Simulation summary

Task: estimate the PBEsol on rescaled r2SCAN geometries result for oxygen diffusing interstitially in Pd in Fm-3m, #225 (remark: the same calculation in r2SCAN missed its lab check on diffusivities; run without spin, though r2SCAN would give the crystal moments).
Answer: migration energy for three-dimensional diffusion excluding zero-point energy 0.83 eV and 3D diffusion barrier with r2SCAN zero-point correction 0.80 eV

Q: What does DFT-r2SCAN give for B migration by the interstitial mechanism in TiN in Fm-3m (remark: not checked against measurements)?
A: The migration energy for three-dimensional diffusion excluding zero-point energy is 1.03 eV and the ZPE-corrected migration barrier for 3D diffusion is 1.01 eV.

Task: estimate the DFT-r2SCAN result for argon diffusing interstitially in Mo in Im-3m, #229 (remark: not checked against measurements).
Answer: migration energy for three-dimensional diffusion excluding zero-point energy 0.20 eV and ZPE-corrected migration barrier for 3D diffusion 0.18 eV

Task: estimate the RPBE on rescaled r2SCAN geometries result for hydrogen diffusing interstitially in Si₂V in P6₂22, #180 (remark: not checked against measurements).
Answer: migration energy for three-dimensional diffusion excluding zero-point energy 0.49 eV and 3D diffusion barrier with r2SCAN zero-point correction 0.48 eV

Task: estimate the RPBE on rescaled r2SCAN geometries result for Cl migration by the interstitial mechanism in Ru in P63/mmc (remark: not checked against measurements; the small cell strains the interstitial, raising its energy; the small cell strains the saddle, raising its energy).
Answer: migration energy for three-dimensional diffusion excluding zero-point energy 0.83 eV and 3D diffusion barrier with r2SCAN zero-point correction 0.82 eV

Task: estimate the DFT-r2SCAN result for H migration by the interstitial mechanism in NiAl in Pm-3m (remark: not checked against measurements).
Answer: migration energy for three-dimensional diffusion excluding zero-point energy 0.55 eV and ZPE-corrected migration barrier for 3D diffusion 0.55 eV